Relaxed structures from a DFT study of Sn substituting for Au at the Σ9 (221)[1-10] symmetric tilt grain boundary in fcc Au; one Sn atom per 0.51 nm² of boundary, pulled along its normal at 0 K with the lateral lattice held, 76-site bicrystal 5.8 Å across at its narrowest with boundaries 13 Å apart

They can include metastable forms, forms that only their symmetry keeps from distorting, and reference structures, such as a clean host or a free molecule. Many lattices were held, and may come from another functional. Learned potentials proposed many of the starting structures, and made any amorphous part.

A periodic cell (76 Au atoms), relaxed in r2SCAN with the lattice held, which leaves a tensile stress of 8.1 GPa along z:
76
Lattice="5.8364 0 0 2.9182 8.7546 0 0 0 29.2438" pbc="T T T"
Au 2.224 2.216 0.669
Au 5.142 2.215 0.669
Au 3.693 4.708 1.551
Au 6.611 4.708 1.551
Au 5.147 7.169 1.812
Au 8.065 7.169 1.812
Au 0.766 0.669 2.76
Au 3.684 0.67 2.76
Au 2.219 3.1 3.549
Au 5.138 3.1 3.549
Au 3.675 5.421 4.571
Au 6.593 5.421 4.572
Au 5.123 7.912 4.933
Au 8.041 7.912 4.933
Au 0.737 1.666 5.696
Au 3.655 1.666 5.695
Au 2.202 4.032 6.767
Au 5.12 4.031 6.766
Au 3.656 6.569 7.31
Au 6.574 6.568 7.311
Au 2.187 0.35 7.856
Au 5.105 0.35 7.855
Au 3.65 2.715 8.926
Au 6.568 2.715 8.926
Au 2.183 5.222 9.689
Au 5.101 5.222 9.69
Au 3.63 7.713 10.05
Au 6.548 7.713 10.051
Au 2.167 1.28 11.072
Au 5.086 1.28 11.073
Au 3.62 3.708 11.863
Au 6.538 3.708 11.863
Au 2.157 5.964 12.809
Au 5.075 5.964 12.808
Au 3.61 8.427 13.071
Au 6.528 8.426 13.07
Au 2.162 2.161 13.955
Au 5.08 2.162 13.955
Au 3.62 6.541 15.289
Au 6.538 6.541 15.289
Au 2.15 4.05 16.172
Au 5.068 4.05 16.172
Au 0.697 1.588 16.436
Au 3.615 1.589 16.437
Au 5.077 8.087 17.381
Au 7.995 8.087 17.381
Au 3.623 5.658 18.171
Au 6.541 5.658 18.171
Au 2.168 3.336 19.192
Au 5.085 3.336 19.193
Au 0.719 0.845 19.554
Au 3.638 0.845 19.555
Au 5.105 7.091 20.317
Au 8.023 7.092 20.318
Au 3.641 4.726 21.388
Au 6.559 4.726 21.388
Au 2.188 2.189 21.931
Au 5.106 2.19 21.933
Au 3.656 8.407 22.476
Au 6.574 8.407 22.477
Au 2.192 6.042 23.548
Au 5.111 6.041 23.548
Au 3.66 3.534 24.311
Au 6.578 3.534 24.311
Au 2.212 1.043 24.672
Au 5.131 1.043 24.672
Au 3.675 7.477 25.695
Au 6.594 7.477 25.695
Au 2.224 5.047 26.484
Au 5.142 5.048 26.485
Au 3.687 2.793 27.433
Au 6.605 2.793 27.432
Au 2.233 0.331 27.692
Au 5.151 0.331 27.692
Au 3.682 6.594 28.576
Au 6.601 6.594 28.576

A periodic cell (76 Au atoms), relaxed in r2SCAN with the lattice held, which leaves a tensile stress of 7.0 GPa along z:
76
Lattice="5.8364 0 0 2.9182 8.7546 0 0 0 30.0487" pbc="T T T"
Au 2.248 1.489 0.627
Au 5.166 1.488 0.627
Au 5.169 7.446 1.287
Au 8.087 7.446 1.286
Au 3.708 5.121 2.133
Au 6.627 5.121 2.133
Au 0.799 0.565 2.978
Au 3.717 0.565 2.978
Au 2.239 3.119 3.555
Au 5.157 3.119 3.555
Au 3.706 5.341 4.951
Au 6.624 5.341 4.951
Au 5.157 7.894 5.155
Au 8.075 7.893 5.154
Au 0.745 1.709 5.717
Au 3.663 1.709 5.717
Au 2.218 3.91 7.095
Au 5.136 3.91 7.095
Au 3.654 6.57 7.512
Au 6.572 6.57 7.512
Au 2.177 0.471 7.93
Au 5.096 0.471 7.93
Au 3.651 2.669 9.307
Au 6.569 2.669 9.307
Au 2.157 5.243 9.864
Au 5.075 5.244 9.864
Au 3.606 7.796 10.076
Au 6.524 7.796 10.076
Au 2.155 1.261 11.477
Au 5.074 1.261 11.477
Au 3.597 3.816 12.037
Au 6.515 3.817 12.037
Au 3.604 8.01 12.894
Au 6.522 8.01 12.895
Au 2.144 5.683 13.734
Au 5.062 5.683 13.734
Au 2.147 2.88 14.383
Au 5.065 2.88 14.383
Au 3.606 7.257 15.659
Au 6.525 7.257 15.659
Au 0.684 1.305 16.305
Au 3.602 1.305 16.305
Au 5.061 3.631 17.15
Au 2.143 3.63 17.15
Au 5.054 8.193 18.004
Au 7.972 8.194 18.004
Au 3.611 5.636 18.569
Au 6.529 5.636 18.569
Au 2.145 3.417 19.967
Au 5.063 3.417 19.967
Au 0.695 0.864 20.177
Au 3.613 0.864 20.176
Au 5.105 7.045 20.737
Au 8.023 7.044 20.737
Au 3.632 4.845 22.114
Au 6.551 4.845 22.114
Au 2.191 2.188 22.528
Au 5.109 2.19 22.529
Au 3.673 8.286 22.948
Au 6.591 8.285 22.948
Au 2.2 6.087 24.325
Au 5.118 6.085 24.325
Au 3.693 3.515 24.887
Au 6.612 3.516 24.887
Au 2.245 0.964 25.091
Au 5.163 0.963 25.092
Au 3.695 7.496 26.489
Au 6.613 7.496 26.489
Au 2.254 4.943 27.063
Au 5.173 4.944 27.063
Au 2.244 0.745 27.91
Au 5.163 0.745 27.909
Au 3.708 3.069 28.755
Au 6.626 3.07 28.755
Au 3.705 5.867 29.414
Au 6.624 5.867 29.414

A periodic cell (76 Au atoms), relaxed in r2SCAN with the lattice held, which leaves a tensile stress of 7.3 GPa along z:
76
Lattice="5.8364 0 0 2.9182 8.7546 0 0 0 30.8535" pbc="T T T"
Au 2.231 1.267 0.416
Au 5.149 1.267 0.416
Au 5.156 7.377 1.406
Au 8.075 7.377 1.406
Au 3.695 5.103 2.365
Au 6.614 5.103 2.365
Au 0.78 0.667 2.919
Au 3.698 0.667 2.919
Au 2.227 3.112 3.813
Au 5.145 3.112 3.813
Au 3.685 5.397 5.162
Au 6.603 5.397 5.162
Au 5.136 7.937 5.217
Au 8.055 7.937 5.219
Au 0.746 1.647 5.892
Au 3.664 1.647 5.891
Au 2.202 3.908 7.279
Au 5.12 3.908 7.279
Au 3.654 6.571 7.709
Au 6.573 6.571 7.709
Au 2.187 0.478 8.14
Au 5.105 0.478 8.14
Au 3.643 2.736 9.527
Au 6.561 2.736 9.527
Au 2.169 5.202 10.197
Au 5.087 5.202 10.196
Au 3.62 7.742 10.258
Au 6.538 7.742 10.257
Au 2.164 1.269 11.606
Au 5.083 1.27 11.606
Au 3.612 3.715 12.495
Au 6.53 3.715 12.495
Au 3.614 8.033 13.054
Au 6.532 8.033 13.054
Au 2.154 5.758 14.01
Au 5.073 5.758 14.01
Au 2.162 3.11 14.996
Au 5.08 3.11 14.996
Au 3.618 7.487 15.846
Au 6.536 7.487 15.846
Au 0.698 1.379 16.832
Au 3.616 1.379 16.831
Au 2.157 3.653 17.788
Au 5.075 3.654 17.788
Au 5.073 8.092 18.348
Au 7.991 8.088 18.346
Au 3.625 5.643 19.237
Au 6.543 5.643 19.237
Au 0.712 0.819 20.644
Au 3.63 0.82 20.647
Au 2.162 3.359 20.585
Au 5.081 3.361 20.585
Au 5.104 7.106 21.316
Au 8.022 7.108 21.315
Au 3.647 4.847 22.704
Au 6.564 4.846 22.704
Au 2.191 2.189 23.135
Au 5.109 2.173 23.126
Au 3.661 8.275 23.565
Au 6.579 8.275 23.565
Au 2.205 6.016 24.954
Au 5.123 6.018 24.952
Au 3.676 3.553 25.622
Au 6.593 3.552 25.618
Au 2.225 1.013 25.681
Au 5.143 1.015 25.68
Au 3.684 7.486 27.03
Au 6.603 7.486 27.03
Au 2.237 5.044 27.924
Au 5.156 5.041 27.922
Au 2.233 0.723 28.478
Au 5.152 0.724 28.477
Au 3.694 2.998 29.435
Au 6.612 2.998 29.435
Au 3.694 5.643 30.426
Au 6.611 5.643 30.426

A periodic cell (76 Au atoms), relaxed in r2SCAN with the lattice held, which leaves a tensile stress of 7.3 GPa along z:
76
Lattice="5.8364 0 0 2.9182 8.7546 0 0 0 31.6584" pbc="T T T"
Au 2.193 1.151 0.351
Au 5.112 1.151 0.351
Au 5.115 7.288 1.448
Au 8.033 7.288 1.448
Au 3.659 5.046 2.461
Au 6.578 5.046 2.461
Au 0.744 0.65 2.857
Au 3.663 0.65 2.857
Au 2.199 3.073 3.881
Au 5.117 3.074 3.881
Au 5.119 7.809 4.967
Au 8.037 7.808 4.968
Au 3.666 5.291 5.363
Au 6.584 5.291 5.363
Au 0.734 1.453 5.824
Au 3.652 1.453 5.824
Au 2.203 3.551 7.285
Au 5.121 3.551 7.285
Au 3.668 7.222 7.462
Au 6.586 7.222 7.462
Au 2.195 0.936 8.39
Au 5.114 0.935 8.389
Au 2.2 5.507 9.342
Au 5.118 5.507 9.342
Au 3.656 3.161 10.152
Au 6.574 3.161 10.152
Au 3.658 7.897 10.259
Au 6.576 7.897 10.259
Au 2.195 1.202 11.797
Au 5.113 1.202 11.797
Au 3.651 7.772 13.084
Au 6.57 7.772 13.085
Au 3.653 3.267 13.209
Au 6.571 3.267 13.209
Au 2.191 5.552 14.291
Au 5.109 5.552 14.291
Au 2.187 3.096 15.741
Au 5.105 3.096 15.741
Au 3.646 7.476 15.907
Au 6.564 7.476 15.907
Au 0.732 1.176 17.36
Au 3.65 1.176 17.36
Au 5.112 7.646 18.438
Au 8.03 7.646 18.438
Au 2.193 3.399 18.563
Au 5.111 3.399 18.563
Au 3.653 5.583 19.85
Au 6.571 5.583 19.851
Au 2.196 3.523 21.388
Au 5.114 3.523 21.388
Au 5.113 7.542 21.498
Au 8.031 7.542 21.498
Au 0.739 1.134 22.308
Au 3.657 1.134 22.308
Au 3.651 5.324 23.253
Au 6.569 5.324 23.252
Au 2.205 2.854 24.185
Au 5.124 2.855 24.185
Au 3.653 7.936 24.369
Au 6.571 7.936 24.369
Au 2.189 5.834 25.823
Au 5.107 5.834 25.823
Au 2.202 0.921 26.286
Au 5.12 0.922 26.287
Au 3.656 3.437 26.68
Au 6.574 3.437 26.68
Au 3.655 7.452 27.767
Au 6.574 7.452 27.767
Au 2.202 5.027 28.792
Au 5.12 5.028 28.793
Au 2.198 0.67 29.188
Au 5.116 0.67 29.188
Au 3.653 2.91 30.202
Au 6.571 2.91 30.202
Au 3.654 5.528 31.299
Au 6.572 5.528 31.299

A periodic cell (76 Au atoms), relaxed in r2SCAN with the lattice held, which leaves a tensile stress of 6.5 GPa along z:
76
Lattice="5.8364 0 0 2.9182 8.7546 0 0 0 29.6462" pbc="T T T"
Au 2.243 1.588 0.726
Au 5.161 1.588 0.726
Au 5.164 7.473 1.224
Au 8.082 7.473 1.224
Au 3.701 5.115 2.003
Au 6.62 5.115 2.003
Au 0.79 0.499 2.987
Au 3.709 0.499 2.987
Au 2.229 3.106 3.422
Au 5.147 3.106 3.422
Au 3.703 5.296 4.835
Au 6.621 5.296 4.835
Au 5.15 7.848 5.109
Au 8.068 7.848 5.109
Au 0.73 1.733 5.626
Au 3.648 1.733 5.626
Au 2.217 3.91 6.999
Au 5.135 3.91 6.999
Au 3.65 6.568 7.409
Au 6.568 6.568 7.409
Au 2.167 0.471 7.818
Au 5.085 0.471 7.818
Au 3.654 2.648 9.191
Au 6.572 2.648 9.191
Au 2.152 5.286 9.708
Au 5.07 5.286 9.708
Au 3.598 7.839 9.983
Au 6.516 7.839 9.983
Au 2.155 1.276 11.395
Au 5.073 1.276 11.395
Au 3.592 3.883 11.831
Au 6.511 3.883 11.83
Au 3.6 8.024 12.814
Au 6.518 8.024 12.814
Au 2.138 5.665 13.592
Au 5.056 5.665 13.591
Au 2.14 2.796 14.091
Au 5.058 2.796 14.091
Au 3.6 7.173 15.547
Au 6.518 7.173 15.547
Au 0.679 1.288 16.046
Au 3.597 1.288 16.046
Au 2.142 3.647 16.824
Au 5.06 3.647 16.824
Au 5.054 8.262 17.808
Au 7.972 8.262 17.808
Au 3.617 5.656 18.243
Au 6.535 5.656 18.243
Au 2.145 3.466 19.656
Au 5.063 3.466 19.656
Au 0.697 0.913 19.93
Au 3.615 0.913 19.93
Au 5.117 7.03 20.448
Au 8.036 7.03 20.448
Au 3.632 4.853 21.821
Au 6.55 4.853 21.821
Au 2.197 2.194 22.231
Au 5.116 2.194 22.231
Au 3.681 8.291 22.641
Au 6.599 8.291 22.641
Au 2.194 6.114 24.014
Au 5.112 6.114 24.014
Au 3.695 3.475 24.53
Au 6.613 3.475 24.53
Au 2.248 0.923 24.806
Au 5.166 0.923 24.807
Au 3.693 7.487 26.219
Au 6.611 7.487 26.219
Au 2.253 4.878 26.654
Au 5.171 4.879 26.654
Au 2.246 0.739 27.64
Au 5.164 0.739 27.64
Au 3.706 3.098 28.418
Au 6.624 3.098 28.418
Au 3.703 5.966 28.915
Au 6.621 5.966 28.915

A periodic cell (76 Au atoms), relaxed in r2SCAN with the lattice held, which leaves a tensile stress of 8.3 GPa along z:
76
Lattice="5.8364 0 0 2.9182 8.7546 0 0 0 29.445" pbc="T T T"
Au 2.218 2.212 0.681
Au 5.136 2.213 0.681
Au 3.686 4.732 1.571
Au 6.604 4.732 1.57
Au 5.139 7.197 1.771
Au 8.057 7.197 1.771
Au 0.76 0.668 2.777
Au 3.678 0.668 2.777
Au 2.213 3.11 3.546
Au 5.131 3.11 3.546
Au 3.67 5.393 4.647
Au 6.589 5.393 4.647
Au 5.116 7.896 4.947
Au 8.034 7.896 4.946
Au 0.731 1.67 5.692
Au 3.649 1.669 5.692
Au 2.198 4.003 6.846
Au 5.116 4.004 6.847
Au 3.647 6.559 7.357
Au 6.566 6.56 7.357
Au 2.18 0.365 7.854
Au 5.098 0.364 7.855
Au 3.648 2.702 9.011
Au 6.566 2.702 9.011
Au 2.181 5.235 9.76
Au 5.099 5.235 9.76
Au 3.628 7.742 10.061
Au 6.546 7.742 10.061
Au 2.167 1.271 11.161
Au 5.085 1.271 11.161
Au 3.621 3.714 11.927
Au 6.539 3.714 11.927
Au 2.162 5.937 12.94
Au 5.08 5.937 12.939
Au 3.615 8.404 13.136
Au 6.533 8.404 13.136
Au 2.168 2.172 14.026
Au 5.087 2.172 14.026
Au 3.628 6.548 15.401
Au 6.546 6.548 15.401
Au 2.159 4.027 16.291
Au 5.077 4.027 16.291
Au 0.706 1.561 16.488
Au 3.624 1.562 16.488
Au 5.085 8.092 17.499
Au 8.003 8.092 17.499
Au 3.631 5.65 18.266
Au 6.55 5.649 18.265
Au 2.174 3.372 19.375
Au 5.093 3.372 19.376
Au 0.729 0.866 19.667
Au 3.647 0.866 19.668
Au 5.114 7.088 20.412
Au 8.033 7.089 20.412
Au 3.646 4.757 21.577
Au 6.564 4.757 21.578
Au 2.196 2.198 22.08
Au 5.114 2.198 22.081
Au 3.664 8.391 22.575
Au 6.582 8.39 22.574
Au 2.194 6.056 23.741
Au 5.112 6.057 23.741
Au 3.664 3.521 24.488
Au 6.582 3.521 24.488
Au 2.218 1.013 24.78
Au 5.136 1.013 24.781
Au 3.678 7.49 25.89
Au 6.596 7.489 25.89
Au 2.224 5.045 26.653
Au 5.142 5.046 26.654
Au 3.684 2.822 27.664
Au 6.602 2.822 27.665
Au 2.232 0.356 27.863
Au 5.15 0.357 27.863
Au 3.677 6.588 28.753
Au 6.595 6.589 28.753

A periodic cell (76 Au atoms), relaxed in PBEsol with the lattice held, which leaves a tensile stress of 0.4 GPa along z:
76
Lattice="5.7728 0 0 2.8864 8.6592 0 0 0 26.5369" pbc="T T T"
Au 2.154 2.269 0.612
Au 5.04 2.269 0.611
Au 3.602 4.619 1.249
Au 6.488 4.619 1.248
Au 5.04 7.052 1.801
Au 7.926 7.052 1.801
Au 0.711 0.722 2.494
Au 3.597 0.722 2.494
Au 2.157 3.139 3.291
Au 5.043 3.138 3.29
Au 3.601 5.576 3.929
Au 6.487 5.576 3.929
Au 5.043 7.964 4.561
Au 7.929 7.964 4.561
Au 0.716 1.682 5.282
Au 3.602 1.682 5.281
Au 2.16 4.104 5.967
Au 5.046 4.104 5.967
Au 3.606 6.497 6.632
Au 6.492 6.497 6.631
Au 2.165 0.23 7.297
Au 5.052 0.23 7.297
Au 3.61 2.652 7.982
Au 6.497 2.652 7.983
Au 2.17 5.029 8.703
Au 5.056 5.029 8.703
Au 3.611 7.417 9.334
Au 6.498 7.417 9.334
Au 2.169 1.195 9.973
Au 5.056 1.195 9.973
Au 3.616 3.612 10.769
Au 6.502 3.612 10.77
Au 2.174 5.94 11.463
Au 5.06 5.94 11.463
Au 3.611 8.373 12.014
Au 6.498 8.373 12.014
Au 2.173 2.064 12.652
Au 5.059 2.065 12.652
Au 3.616 6.391 13.879
Au 6.503 6.392 13.879
Au 2.168 4.042 14.52
Au 5.055 4.042 14.521
Au 0.731 1.608 15.067
Au 3.617 1.609 15.068
Au 5.059 7.94 15.761
Au 7.945 7.94 15.761
Au 3.613 5.524 16.56
Au 6.499 5.524 16.559
Au 2.169 3.086 17.198
Au 5.055 3.086 17.198
Au 0.727 0.698 17.828
Au 3.613 0.698 17.828
Au 5.054 6.981 18.55
Au 7.941 6.981 18.55
Au 3.61 4.559 19.236
Au 6.496 4.559 19.235
Au 2.163 2.167 19.9
Au 5.05 2.167 19.9
Au 3.604 8.433 20.565
Au 6.49 8.434 20.565
Au 2.159 6.012 21.251
Au 5.045 6.011 21.251
Au 3.6 3.636 21.973
Au 6.487 3.636 21.973
Au 2.158 1.248 22.602
Au 5.044 1.248 22.601
Au 3.6 7.468 23.241
Au 6.486 7.469 23.241
Au 2.153 5.054 24.039
Au 5.04 5.053 24.04
Au 3.595 2.726 24.733
Au 6.482 2.726 24.733
Au 2.157 0.292 25.279
Au 5.043 0.292 25.279
Au 3.595 6.603 25.922
Au 6.482 6.603 25.922

A periodic cell (76 Au atoms), relaxed in PBEsol with the lattice held, which leaves a tensile stress of 5.2 GPa along z:
76
Lattice="5.7728 0 0 2.8864 8.6592 0 0 0 27.333" pbc="T T T"
Au 2.167 2.254 0.614
Au 5.053 2.254 0.615
Au 3.615 4.619 1.334
Au 6.501 4.619 1.334
Au 5.052 7.045 1.862
Au 7.938 7.047 1.86
Au 0.72 0.726 2.587
Au 3.607 0.726 2.587
Au 2.164 3.127 3.389
Au 5.05 3.127 3.39
Au 3.604 5.566 4.072
Au 6.491 5.566 4.073
Au 5.044 7.964 4.699
Au 7.931 7.963 4.698
Au 0.715 1.687 5.447
Au 3.602 1.687 5.447
Au 2.158 4.103 6.153
Au 5.044 4.102 6.153
Au 3.601 6.503 6.831
Au 6.488 6.503 6.831
Au 2.16 0.243 7.511
Au 5.047 0.243 7.511
Au 3.603 2.658 8.218
Au 6.489 2.657 8.218
Au 2.16 5.041 8.963
Au 5.046 5.04 8.963
Au 3.601 7.438 9.591
Au 6.487 7.438 9.59
Au 2.155 1.217 10.276
Au 5.042 1.217 10.276
Au 3.598 3.618 11.076
Au 6.484 3.618 11.077
Au 2.152 5.957 11.799
Au 5.038 5.96 11.797
Au 3.587 8.383 12.332
Au 6.474 8.382 12.331
Au 2.151 2.089 13.049
Au 5.037 2.089 13.049
Au 3.597 6.415 14.28
Au 6.482 6.415 14.279
Au 2.146 4.051 15.001
Au 5.033 4.05 15.002
Au 0.71 1.624 15.528
Au 3.596 1.625 15.531
Au 5.041 7.943 16.252
Au 7.928 7.943 16.251
Au 3.598 5.543 17.056
Au 6.485 5.543 17.055
Au 2.158 3.103 17.739
Au 5.044 3.103 17.74
Au 0.717 0.705 18.365
Au 3.603 0.706 18.365
Au 5.046 6.982 19.113
Au 7.932 6.982 19.113
Au 3.603 4.567 19.82
Au 6.489 4.567 19.819
Au 2.157 2.167 20.497
Au 5.044 2.166 20.498
Au 3.6 8.426 21.176
Au 6.487 8.426 21.177
Au 2.158 6.011 21.885
Au 5.045 6.012 21.884
Au 3.602 3.629 22.63
Au 6.488 3.628 22.63
Au 2.161 1.232 23.258
Au 5.048 1.232 23.258
Au 3.607 7.454 23.942
Au 6.494 7.455 23.941
Au 2.165 5.053 24.743
Au 5.052 5.052 24.742
Au 3.61 2.713 25.466
Au 6.497 2.714 25.467
Au 2.175 0.288 25.998
Au 5.061 0.289 25.998
Au 3.613 6.581 26.714
Au 6.499 6.582 26.715

A periodic cell (76 Au atoms), relaxed in PBEsol with the lattice held, which leaves a tensile stress of 8.6 GPa along z:
76
Lattice="5.7728 0 0 2.8864 8.6592 0 0 0 28.1291" pbc="T T T"
Au 2.186 2.159 0.603
Au 5.071 2.159 0.603
Au 3.639 4.53 1.408
Au 6.525 4.53 1.408
Au 5.073 6.959 1.921
Au 7.959 6.959 1.922
Au 0.738 0.655 2.657
Au 3.624 0.655 2.657
Au 2.178 3.049 3.482
Au 5.064 3.049 3.483
Au 3.615 5.501 4.204
Au 6.502 5.501 4.204
Au 5.053 7.918 4.832
Au 7.939 7.919 4.831
Au 0.719 1.653 5.604
Au 3.606 1.653 5.604
Au 2.159 4.079 6.333
Au 5.045 4.079 6.332
Au 3.601 6.497 7.027
Au 6.487 6.497 7.027
Au 2.157 0.254 7.724
Au 5.043 0.254 7.724
Au 3.595 2.68 8.454
Au 6.481 2.68 8.453
Au 2.149 5.076 9.224
Au 5.036 5.076 9.223
Au 3.587 7.493 9.853
Au 6.473 7.492 9.854
Au 2.138 1.285 10.576
Au 5.024 1.285 10.576
Au 3.577 3.681 11.399
Au 6.464 3.681 11.399
Au 2.129 6.036 12.135
Au 5.015 6.035 12.135
Au 3.562 8.464 12.65
Au 6.449 8.463 12.65
Au 2.128 2.177 13.452
Au 5.014 2.178 13.452
Au 3.572 6.506 14.668
Au 6.458 6.506 14.668
Au 2.12 4.133 15.472
Au 5.006 4.134 15.472
Au 0.685 1.704 15.984
Au 3.572 1.704 15.984
Au 5.02 8.009 16.72
Au 7.907 8.009 16.72
Au 3.581 5.615 17.546
Au 6.467 5.615 17.546
Au 2.144 3.163 18.267
Au 5.03 3.164 18.268
Au 0.706 0.746 18.896
Au 3.593 0.747 18.895
Au 5.039 7.011 19.667
Au 7.925 7.011 19.668
Au 3.6 4.585 20.397
Au 6.487 4.585 20.397
Au 2.159 2.167 21.092
Au 5.045 2.167 21.092
Au 3.604 8.41 21.788
Au 6.49 8.409 21.788
Au 2.164 5.984 22.518
Au 5.051 5.984 22.518
Au 3.611 3.589 23.289
Au 6.498 3.589 23.288
Au 2.173 1.171 23.917
Au 5.06 1.172 23.917
Au 3.622 7.379 24.64
Au 6.509 7.379 24.64
Au 2.184 4.984 25.465
Au 5.07 4.985 25.464
Au 3.632 2.63 26.2
Au 6.519 2.63 26.2
Au 2.199 0.201 26.714
Au 5.085 0.201 26.714
Au 3.632 6.487 27.518
Au 6.519 6.488 27.518

A periodic cell (76 Au atoms), relaxed in PBEsol with the lattice held, which leaves a tensile stress of 10.5 GPa along z:
76
Lattice="5.7728 0 0 2.8864 8.6592 0 0 0 28.9252" pbc="T T T"
Au 2.202 1.939 0.591
Au 5.088 1.939 0.59
Au 3.656 4.314 1.47
Au 6.542 4.314 1.47
Au 5.091 6.756 1.958
Au 7.977 6.757 1.958
Au 0.755 0.469 2.717
Au 3.641 0.469 2.716
Au 2.193 2.871 3.575
Au 5.079 2.872 3.575
Au 3.621 5.365 4.308
Au 6.507 5.365 4.309
Au 5.06 7.808 4.959
Au 7.947 7.808 4.959
Au 0.728 1.572 5.766
Au 3.614 1.571 5.766
Au 2.162 4.043 6.494
Au 5.049 4.042 6.494
Au 3.603 6.492 7.226
Au 6.489 6.492 7.224
Au 2.159 0.283 7.954
Au 5.045 0.283 7.955
Au 3.594 2.754 8.684
Au 6.48 2.754 8.685
Au 2.148 5.176 9.492
Au 5.034 5.176 9.492
Au 3.586 7.619 10.143
Au 6.472 7.619 10.142
Au 2.126 1.454 10.876
Au 5.013 1.454 10.876
Au 3.563 3.855 11.733
Au 6.449 3.855 11.734
Au 2.113 6.227 12.492
Au 4.998 6.228 12.491
Au 0.66 0.01 12.979
Au 3.547 0.01 12.978
Au 2.113 2.385 13.859
Au 4.999 2.385 13.86
Au 3.556 6.716 15.053
Au 6.442 6.714 15.053
Au 2.1 4.34 15.933
Au 4.987 4.34 15.934
Au 0.666 1.897 16.421
Au 3.553 1.897 16.421
Au 5.005 8.185 17.179
Au 7.891 8.183 17.18
Au 3.568 5.782 18.038
Au 6.454 5.783 18.038
Au 2.139 3.288 18.77
Au 5.025 3.288 18.77
Au 0.701 0.845 19.42
Au 3.587 0.846 19.421
Au 5.034 7.083 20.228
Au 7.921 7.083 20.229
Au 3.598 4.612 20.956
Au 6.484 4.611 20.956
Au 2.155 2.162 21.687
Au 5.042 2.162 21.687
Au 3.602 8.372 22.417
Au 6.488 8.372 22.418
Au 2.168 5.9 23.145
Au 5.054 5.9 23.146
Au 3.613 3.478 23.952
Au 6.499 3.478 23.953
Au 2.175 1.036 24.603
Au 5.061 1.035 24.603
Au 3.635 7.201 25.336
Au 6.521 7.201 25.336
Au 2.199 4.799 26.195
Au 5.085 4.799 26.194
Au 3.648 2.427 26.954
Au 6.534 2.427 26.953
Au 5.099 8.645 27.44
Au 7.986 8.644 27.44
Au 3.646 6.269 28.321
Au 6.532 6.269 28.321

A periodic cell (76 Au atoms), relaxed in PBEsol with the lattice held, which leaves a tensile stress of 11.9 GPa along z:
76
Lattice="5.7728 0 0 2.8864 8.6592 0 0 0 29.7213" pbc="T T T"
Au 2.207 1.67 0.566
Au 5.093 1.67 0.566
Au 3.663 4.03 1.525
Au 6.55 4.03 1.526
Au 2.21 6.487 2.006
Au 5.097 6.488 2.006
Au 0.763 0.233 2.761
Au 3.649 0.235 2.759
Au 2.202 2.644 3.677
Au 5.088 2.644 3.677
Au 3.621 5.199 4.387
Au 6.507 5.199 4.387
Au 5.059 7.673 5.083
Au 7.946 7.674 5.082
Au 0.732 1.466 5.937
Au 3.619 1.466 5.939
Au 2.16 4.003 6.638
Au 5.046 4.002 6.638
Au 3.604 6.489 7.419
Au 6.489 6.489 7.418
Au 2.162 0.315 8.203
Au 5.048 0.314 8.204
Au 3.589 2.851 8.904
Au 6.476 2.853 8.904
Au 2.148 5.307 9.753
Au 5.033 5.307 9.754
Au 3.589 7.781 10.456
Au 6.475 7.78 10.456
Au 2.121 1.679 11.167
Au 5.008 1.679 11.166
Au 3.56 4.091 12.079
Au 6.446 4.091 12.079
Au 4.998 6.497 12.836
Au 7.885 6.497 12.835
Au 0.659 0.293 13.318
Au 3.546 0.292 13.319
Au 2.114 2.653 14.273
Au 5.001 2.652 14.274
Au 3.555 6.983 15.43
Au 6.442 6.982 15.43
Au 2.099 4.621 16.385
Au 4.986 4.622 16.386
Au 3.554 2.165 16.864
Au 6.439 2.164 16.865
Au 5 8.42 17.623
Au 7.887 8.418 17.623
Au 3.562 6.008 18.537
Au 6.448 6.008 18.535
Au 2.144 3.453 19.247
Au 5.03 3.454 19.247
Au 0.706 0.981 19.946
Au 3.592 0.982 19.947
Au 5.032 7.188 20.797
Au 7.918 7.188 20.797
Au 3.604 4.653 21.497
Au 6.491 4.652 21.496
Au 2.16 2.167 22.281
Au 5.047 2.168 22.281
Au 3.605 8.341 23.063
Au 6.491 8.341 23.061
Au 2.176 5.804 23.762
Au 5.062 5.803 23.763
Au 3.617 3.35 24.615
Au 6.504 3.351 24.617
Au 2.178 0.876 25.315
Au 5.064 0.876 25.315
Au 3.642 6.977 26.024
Au 6.529 6.976 26.023
Au 2.203 4.566 26.94
Au 5.089 4.565 26.941
Au 0.764 2.158 27.694
Au 3.651 2.157 27.694
Au 5.105 8.36 28.176
Au 7.99 8.36 28.178
Au 3.649 6.001 29.137
Au 6.536 6 29.136
